formula & symmetry & system & method & remark & result \\
\hline
ScAl7N8 & Cm & barium on the aluminum site (BaAl), an ordered alloy, on the 2a site with 4 N neighbours at a mean 1.91 Å & HSE06 hybrid DFT & - & dNN(Ba–N) at q = 0 2.41 Å; Ba off-site displacement, q = 0 0.16 Å; dNN(Ba–N) at q = -1 2.43 Å; Ba off-site displacement, q = -1 0.11 Å \\
an In vacancy near the interface of pseudomorphic In0.5Ga0.5As on InP(001) & - & 3.7 Å into the InP from interface 1, at a site bonded to 4 P, Fermi level at the VBM of In0.5Ga0.5As, against tetragonal In & r2SCAN meta-GGA & one site in one model; the defect moves or rebonds away from this site; not checked against measurements & ΔHf (q = +1) 3.30 eV; ΔHf (q = 0) 3.75 eV \\
monoclinic HfO2(-111) bearing 2.3 terminal OH and 2.3 bridging OH per nm² (hydroxylated) & - & reaction O-H* + ZrBr4 → O-ZrBr3* + HBr (first ligand exchange), 1.31 nm² cell & r2SCAN+rVV10 & this method missed its lab check on barriers; a barrierless path may exist; a higher saddle may lie on the way; a lower path may exist; other bonds change too & reaction barrier with respect to the adsorbed initial state 1.40 eV; E(TS) − E(separated reactants) -1.60 eV; transition-state energy relative to the adsorbed products 0.29 eV \\
amorphous oxide with a metal composition of In:Ga:Zn = 3:2:1 & - & O atom (bonded to 1 In and 2 Zn at 1.93 to 2.06 Å), defect-free, quenched sample 4 & r2SCAN meta-GGA & such values missed their lab check; a learned potential made the glass & ¹⁷O QCC (C_Q) 3.59 MHz; quadrupolar asymmetry 0.60 \\
non-crystalline SrTiO3 & - & reaction Ti-O + NH3 → Ti-NH2 + H-O of one molecule with one Ti-O bond, at one 1.98 Å bond picked for a low transition state and for a low product, with the attacked Ti bonded to 5 O, and the leaving O to 3 Ti and 1 Sr at angles of 96°, 107° and 156° to the bond & PBE0-D3(BJ) on r2SCAN+rVV10 geometries & barely checked against measurements; a learned potential made the glass; other bonds change too; probably about 0.2 eV too low, to judge by coupled cluster on molecules; the search is unsure in glasses with a metal; the attacked bond doesn't fully break & TS energy (relative to the isolated molecule and bare glass) 0.00 eV; barrier height from the molecule's lowest-energy configuration adjacent to the bond 0.18 eV \\
MgZnO2 & Pmc21 & indium on the zinc site (InZn), an ordered alloy, in the growth that favours it most, with chemical potentials relative to the elements of 0 eV for In and -0.19 eV for Zn & r2SCAN with HSE06 band edges & the host itself is unstable; the chemical potentials are unsure; not checked against measurements & defect formation energy ΔHD,q (q = +1, EF = EV) -2.49 eV; defect formation energy ΔHD,q (q = -1, EF = EV) 5.75 eV; defect formation energy with EF halfway between the VBM and CBM -0.56 eV \\
wurtzite-structure ZnO containing 16.7 at.% sodium and 16.7 at.% indium relative to total cations & - & stress-free, one quasi-random Zn32Na8In8O48 cell & r2SCAN+rVV10 & not checked against measurements; the gap is narrow, which makes responses unsure & stiffened longitudinal acoustic velocity along c 5.24 km/s \\
4H-SiC & P63mc & P on C's site next to vanadium (V, which isn't a vacancy) on Si's site, 4H polytype, charge 0, spin 1, on the quasi-cubic site of C and the quasi-cubic site of Si, about C3v symmetry, nucleus: P with 3 Si at 2.15 to 2.16 Å and 1 V at 2.28 Å, part of the defect, 2.28 Å from the atom with the most spin & PBEsol on HSE06 geometries & the isotropic part lacks core polarization; in a test radical the isotropic part was over 25% off the all-electron value & ³¹P isotropic hyperfine interaction a_iso -62.0 MHz; dipolar ³¹P hyperfine coupling T (A∥ = A_iso + 2T) -0.68 MHz \\